HfTiSi (P31m), neutral V_Hf defect, 27-atom cell, chemical potentials of the pure elements by PBEsol -> defect formation energy 4.61 eV
Cd4SeTe3 (Pm), neutral Cd_Te defect (site 3 of 6), 32-atom cell, chemical potentials of the pure elements by vdW-DF-C09 (remark: doubtful: it includes the strain energy of another functional's geometry) -> defect formation energy 2.93 eV
MgLa14Bi (P4/mmm), neutral V_La defect (site 1 of 5), 32-atom cell, chemical potentials of the pure elements by rMS-RPBEl (remark: doubtful: it includes the strain energy of another functional's geometry) -> defect formation energy 1.33 eV
La2Cu3AuAs4 (P-4m2), neutral As_Cu defect (4-fold site), 40-atom cell, chemical potentials of the pure elements by PBEsol -> defect formation energy 1.52 eV
LaCu2Ga3 (P6/mmm), neutral Cu_i defect, 36-atom cell, chemical potentials of the pure elements by r²SCAN -> defect formation energy 2.21 eV
Ba4AgZn3 (Pmm2), neutral V_Ag defect, 32-atom cell, chemical potentials of the pure elements by WC (remark: doubtful: it includes the strain energy of another functional's geometry) -> defect formation energy 1.52 eV
PtPd14Bi (Amm2), neutral Pt-on-Pd antisite (site 2 of 7), 32-atom cell, from the pure elements by MS0 (remark: doubtful: it includes the strain energy of another functional's geometry) -> defect formation energy -0.04 eV
Ba4SrAu2O8 (I4/mmm), neutral H_i defect, 60-atom cell, chemical potentials of the pure elements by HSE06 (remark: doubtful: it includes the strain energy of another functional's geometry) -> defect formation energy 2.31 eV
Zr2Ti3NbN6 (Pmm2), neutral V_N defect (site 2 of 6), 48-atom cell, chemical potentials of the pure elements by HSE06 (remark: doubtful: it includes the strain energy of another functional's geometry) -> defect formation energy 2.00 eV
La2Rh4ZnGe3 (P-4m2), neutral Rh_Ge defect (5-fold site), 30-atom cell, chemical potentials of the pure elements by PET-OMAD-S (machine-learned potential) -> defect formation energy 1.98 eV
La4PoTe3 (Pm-3m), neutral La vacancy (next to 2 Po and 4 Te), 32-atom cell, from the pure elements by r²SCAN (remark: doubtful) -> defect formation energy 1.34 eV
Y4SiPTe2 (P2/m), neutral P_Si defect, 32-atom cell, chemical potentials of the pure elements by PBEsol -> defect formation energy -1.85 eV